{"compound": "V₃SnO₉", "space_group": "Cc", "method": "r²SCAN+U", "crystal density [g/cm³]": 3.28, "energy above the convex hull of competing phases [meV/atom]": 38}
{"compound": "AlB2-type LuSi₂(10-11)", "method": "RPBE", "RPBE ΔE_ads(*N) [eV]": -0.31}
{"compound": "Ta₂Si", "space_group": "Pnma", "method": "DFT-r2SCAN", "V/N [Å³ per atom]": 16.2}
{"compound": "AlZnAsS", "space_group": "R3m", "method": "HSE06+D3", "V/N [Å³ per atom]": 20.7}
{"compound": "Y₂SrO₄", "space_group": "Pnma", "method": "DD-RSH-CAM with spin-orbit coupling", "computed difference between the lowest direct and fundamental band gaps (E_dir − Eg) in DD-RSH-CAM [eV]": 0.00}
{"compound": "Cu₂AgSbS₄(101)", "space_group": "I-42m", "method": "DFT-r2SCAN", "surface energy γ [J m⁻²]": 0.35}
{"compound": "Cr₂Nd₂BaO₇", "space_group": "I4/mmm", "method": "DFT-r2SCAN", "crystal density [g/cm³]": 6.97, "energy above the convex hull of competing phases [meV/atom]": -29}
{"compound": "TiHf₇O₁₆", "space_group": "P2", "method": "DFT-r2SCAN", "crystal density [g/cm³]": 8.98, "energy above the convex hull of competing phases [meV/atom]": 30, "cohesive energy of the solid [eV/atom]": 7.66}